Computed values

Cu$_{5}$Zn$_{4}$Ga (P4/mmm, No. 123) | r2SCAN+SOC | density of states within about 0.2 eV of the Fermi level: 0.224 states/eV per atom
MoPt2Se4Te2 (Cm) | r2SCAN+rVV10 (remark: doubtful: the average over energy may be far from the value at the Fermi level itself, and can even change the other way) | density of states within about 0.2 eV of the Fermi level: 0.491 states/eV per atom
Ta$_{2}$NbSiC$_{4}$ (P3m1, No. 156) | GGA-PBEsol | density of states within about 0.2 eV of the Fermi level: 0.369 states/eV per atom | shear modulus (Hill average): 75.08 GPa | Young's modulus (Hill average): 201.6 GPa | elastic constant C11: 339.5 GPa | elastic constant C12: 138.2 GPa | elastic constant C13: 160.4 GPa
K2IrBr5 (P4/mmm) | r2SCAN meta-GGA (remark: doubtful: the cells may be in different spin or electronic states, so their differences needn't come from the stated change) | density of states within about 0.2 eV of the Fermi level: 0.554 states/eV per atom
TaCo4Ga3 (I4/mmm) | mBEEF | density of states within about 0.2 eV of the Fermi level: 0.285 states/eV per atom | spin polarisation near the Fermi level: 7.79 % | largest spin moment on one atom: 0.819 μB
Mn$_{2}$Ir$_{2}$Co$_{2}$GaSi (P$\bar{4}$m2, No. 115), +1.5% biaxial strain in the (001) plane, other dimensions held | r2SCAN meta-GGA | density of states within about 0.2 eV of the Fermi level: 0.345 states/eV per atom | spin polarisation near the Fermi level: 64.57 % | largest spin moment on one atom: 3.521 μB
HfTiAsP (P63mc) | revTPSS | density of states within about 0.2 eV of the Fermi level: 0.280 states/eV per atom
CuS$_{2}$ (R$\bar{3}$m, No. 166) | DFT-LDA | density of states within about 0.2 eV of the Fermi level: 0.550 states/eV per atom | mean Fermi velocity: 6.110 10⁵ m/s
Cu$_{3}$AgSn$_{5}$ (I$\bar{4}$m2, No. 119), on the lattice of Cu3AgIn5 | vdW-DF2 (remark: doubtful) | density of states within about 0.2 eV of the Fermi level: 0.355 states/eV per atom
Mn$_{2}$Fe$_{5}$Pd$_{3}$ (P2/m, No. 10) | rev-vdW-DF2 (remark: doubtful) | density of states within about 0.2 eV of the Fermi level: 0.977 states/eV per atom | spin polarisation near the Fermi level: -4.14 % | largest spin moment on one atom: 2.764 μB
Y3Te2Se2 (C2/m) | DFT-LDA | density of states within about 0.2 eV of the Fermi level: 0.289 states/eV per atom
MoTe$_{2}$F (R$\bar{3}$m, No. 166), on the lattice of CrTe2F | r2SCAN meta-GGA | density of states within about 0.2 eV of the Fermi level: 0.428 states/eV per atom | mean Fermi velocity: 4.242 10⁵ m/s | spin polarisation near the Fermi level: 19.71 % | largest spin moment on one atom: 1.992 μB
AgTlVF6 (F-43m), -3% biaxial strain in the (111) plane | r2SCAN meta-GGA (remark: doubtful: the run may have ended in a false, metastable or unconverged electronic or spin state) | density of states within about 0.2 eV of the Fermi level: 0.915 states/eV per atom | energy relative to the unstrained cell: 2.570 meV/atom
tetragonal YC2 (I4/mmm), +1% uniaxial strain along [110] | HSE06 hybrid DFT | density of states within about 0.2 eV of the Fermi level: 0.218 states/eV per atom | mean Fermi velocity: 10.60 10⁵ m/s | energy relative to the unstrained cell: 0.883 meV/atom | uniaxial stress, positive in tension: 2.028 GPa
Ba$_{3}$GeAlSn$_{2}$ (Imm2, No. 44) | r2SCAN+D3(BJ) | density of states within about 0.2 eV of the Fermi level: 0.462 states/eV per atom
Cs$_{2}$KTiF$_{6}$ (Fm$\bar{3}$m, No. 225), -0.75% biaxial strain in the (111) plane | r2SCAN meta-GGA (remark: doubtful: the cells may be in different spin or electronic states, so their differences needn't come from the stated change) | density of states within about 0.2 eV of the Fermi level: 0.559 states/eV per atom | energy relative to the unstrained cell: -8.454 meV/atom